{"formula": "In₄AsP₃", "sg": "Cm, #8", "xc": "DFT-LDA", "remark": "doubtful: it includes the strain energy of another functional's geometry", "energy of formation [eV per atom]": -0.20}
{"formula": "Hf₄Te₃Se", "sg": "C2, #5", "xc": "DFT (PBEsol)", "energy of formation [eV per atom]": -0.82}
{"formula": "NbOClBr2", "sg": "C2", "xc": "rVV10", "energy of formation [eV per atom]": -1.76}
{"formula": "FrAgCu₂Se₂", "sg": "C2/m, #12", "case": "-1% biaxial strain parallel to (010)", "xc": "r2SCAN+D3(BJ)", "volume [Å³ per atom]": 30.6}
{"formula": "PtCoNi₂Ge₂", "sg": "P4mm, #99", "xc": "hybrid DFT (HSE06)", "density of states within about 0.4 eV of the Fermi level [states/eV per atom]": 0.474, "energy of mixing from PtNi3Ge2 and PtCo3Ge2 in the P4mm structure [meV/atom]": 147.9}
{"formula": "AgCuCdSnS4", "sg": "I-4", "xc": "PET-MAD-S 1.6+D3(BJ) (machine-learned potential)", "elastic constant C44 [GPa]": 24.16, "Poisson's ratio (Hill average)": 0.385, "longitudinal speed of sound in a polycrystal [km/s]": 4.182, "transverse speed of sound in a polycrystal [km/s]": 1.810, "elastic Debye temperature [K]": 215.9}
{"formula": "Ga₂AlAs₂Sb₅", "sg": "R3m, #160", "xc": "SCAN+rVV10", "density of states within about 0.2 eV of the Fermi level [states/eV per atom]": 0.139}
{"formula": "Sr₂Mn₂OTe₂F₂", "sg": "I4/mmm, #139", "case": "[110] axis strained uniaxially by -0.5%", "xc": "hybrid DFT (HSE06)", "mean transverse strain [%]": 0.162}
{"formula": "R-Nb₂O₅", "case": "[010] axis strained uniaxially by -2%", "measured": "unstrained Nb2O5 (orthorhombic, Pbam): band gap = 3.5 eV", "xc": "evGW@r2SCAN", "calculated smallest direct gap [eV]": 5.150}
{"formula": "IBr", "sg": "P2₁/c, #14", "xc": "HSE06+D3(BJ)", "remark": "doubtful: it relaxed to a cell whose proportions differ from the given one's by over 8%", "calculated smallest direct gap [eV]": 2.719}
{"formula": "Cu₃TaS₂Te₂", "sg": "Cmm2, #35", "case": "[010] axis strained uniaxially by -3%", "xc": "DFT (r2SCAN)", "volume [Å³ per atom]": 23.1}
{"formula": "Sc₂InAlN₄", "sg": "R3m, #160", "xc": "AM05", "remark": "doubtful: it includes the strain energy of another functional's geometry", "energy of formation [eV per atom]": -1.15}